{"formula": "matlockite (PbFCl)", "sg": "P4/nmm", "case": "neutral F vacancy, 24-atom cell", "xc": "HSE06@PBE", "remark": "doubtful", "calculated gap between filled and empty levels [eV]": 0.682}
{"formula": "Br1 Cl1 H4 Li2 O2", "sg": "P2_1/m", "xc": "PBE+D2", "remark": "doubtful: it includes the strain energy of another functional's geometry", "energy of mixing from LiH2OCl and LiH2OBr in the Cmcm structure [meV/atom]": 4.487}
{"formula": "Ge1 Ni1 Pd1 Si1", "sg": "Pm", "case": "point defect Al_Ge (next to 2 Ge, 2 Ni and 4 Pd), substituted fraction x = 1/8", "xc": "DFT-PBE", "remark": "doubtful: it includes the strain energy of another functional's geometry", "substitution energy [eV]": -0.67}
{"formula": "M'-type YTaO4", "case": "point defect As_O (3-fold site), substituted fraction x = 1/16", "xc": "DFT-r2SCAN", "net spin moment of the cell [μB]": 1, "largest spin moment on one atom [μB]": 0.327}
{"formula": "Mo1 Se1 Te1", "sg": "P-3m1", "case": "ultrathin sheet, 2-layer slab", "xc": "DFT-PBEsol", "electron affinity [eV]": 4.42}
{"formula": "CdCl2", "sg": "R-3m", "xc": "r²SCAN+D3(BJ)", "mean electron effective mass [electron masses]": 0.38}
{"formula": "Ge1 O4 V1(100) slab", "sg": "Cmmm", "case": "9.5 Å thick", "xc": "DFT-PBEsol", "density of states within about 0.2 eV of the Fermi level [states/eV per atom]": 0.301, "spin polarisation near the Fermi level [%]": 84.01, "largest spin moment on one atom [μB]": 0.742}
{"formula": "Co1 Fe1 Mn1(100) slab", "sg": "Fmm2", "case": "4.1 Å thick", "xc": "DFT-PBEsol", "remark": "doubtful", "density of states within about 0.2 eV of the Fermi level [states/eV per atom]": 1.384, "spin polarisation near the Fermi level [%]": -35.48, "largest spin moment on one atom [μB]": 3.487}
{"formula": "Re2 S3 Se3 W1", "case": "ultrathin sheet", "xc": "DFT-PBEsol", "remark": "doubtful", "electron affinity [eV]": 4.27}
{"formula": "zinc-blende ZnS(110) slab", "sg": "F-43m", "case": "5.7 Å thick", "xc": "PBE0@PBE", "calculated smallest direct gap [eV]": 4.354, "measured": "bulk ZnS (β, zincblende, F-43m): band gap 3.84 eV"}
{"formula": "Co1 Fe2 Mn1", "sg": "P3m1", "xc": "DFT-PBEsol", "elastic Debye temperature [K]": 668.7}
{"formula": "Ge2 O6 Ti1", "sg": "C2", "xc": "LDA+U", "energy of mixing from GeO2 and TiO2 in the P3121 structure [meV/atom]": -5.462}
{"formula": "Mg1 Mn1 Te2", "sg": "P-4m2", "xc": "PBE+rVV10L", "largest spin moment on one atom [μB]": 4.134}
{"formula": "Si4 V1 W1(100) slab", "sg": "Cmmm", "case": "11.2 Å thick", "xc": "r²SCAN+rVV10", "remark": "doubtful: it includes the strain energy of another functional's geometry", "surface energy [J/m²]": 2.59}
{"formula": "Pt1 S2 Se2 Zr1", "sg": "Pm", "xc": "GLLB-SC", "remark": "doubtful", "mean electron effective mass [electron masses]": 0.57}
{"formula": "Al4 Cu1 Rh1(100) slab", "sg": "I422", "case": "12.0 Å thick", "xc": "DFT-PBEsol", "work function [eV]": 4.32}